First-principles data

Calculations on the reaction [C2H5O]* + RuCp2 → C5H5* + [C2H5O]Ru(C5H5) (RuCp2 = bis(cyclopentadienyl)ruthenium) at a full inhibitor layer of ethanol (bound by EtOH → C2H5O* + ½ H2; 5.7 per nm²), less one molecule per cell, on bare Ru(0001) (1.57 nm² cell) with rev-vdW-DF2//r2SCAN+rVV10 (remark: not checked against measurements; a lower path may exist; an inhibitor lifts off the surface, over an unknown barrier; from a constrained structure, not a true saddle) yield a TS energy relative to separated reactants of 1.50 eV and a ΔE‡ (from the adsorbed state) of 2.04 eV.
With rev-vdW-DF2//r2SCAN+rVV10, we obtain for the reaction O-H* + Hf(OtBu)4 → O-Hf(OtBu)3* + tBuOH (Hf(OtBu)4 = tetrakis(tert-butoxo)hafnium) at a full inhibitor layer of butanethiol (bound by BuSH + OH* → C4H9S* + H2O; 3.3 per nm²) on a-HfO2 (6.7 OH/nm²) (supercell area of 1.19 nm²) (remark: not checked against measurements; a surface atom is drawn up, over an unknown barrier; an unconfirmed saddle; one patch of a glass that a learned potential made) a TS energy relative to separated reactants of 0.83 eV and an E_TS(inhibited) − E_TS(uninhibited), each at its best site of 2.33 eV.
With HSE06-D3(BJ)//r2SCAN+rVV10, we obtain for the reaction Ru(tmm)(CO)3 → C7H5O3Ru* + H* (by C-H scission, and then H2O leaves to the gas; Ru(tmm)(CO)3 = tricarbonyl(trimethylenemethane)ruthenium) at a full inhibitor layer of acetylacetone (enol) (bound by Hacac + OH* → C5H7O2* + H2O; 2.8 per nm²) on (0001) surface of wurtzite CoO bearing 5.7 bridging OH groups per square nanometre, representing cobalt native oxide (supercell area of 1.40 nm²) (remark: not checked against measurements) a TS energy relative to separated reactants of 1.63 eV, a ΔE‡ (from the adsorbed state) of 2.15 eV, an E_TS(inhibited) − E_TS(uninhibited), each at its best site of 1.36 eV, an energy of the adsorbed products relative to the separated reactants of 1.57 eV and an E(separated products) − E(separated reactants) of 2.78 eV.
Calculations on the reaction [C5H14NSi]* + SiH2I2 → I* + [C5H14NSi]SiH2I* at a full inhibitor layer of (dimethylamino)trimethylsilane (bound by SiMe3(NMe2) → SiC5H14N* + ½ H2; 2.0 per nm²) on W(110) (clean surface) (supercell area of 1.48 nm²) with r2SCAN+rVV10 (remark: not checked against measurements) yield a TS energy relative to separated reactants of 0.19 eV and a ΔE‡ (from the adsorbed state) of 0.61 eV.